Crystal, Space group, Case, Method, γ_surf [J/m^2]
Gd5Ru2O12, C2/m, (310) surface, DFT-r2SCAN, 1.30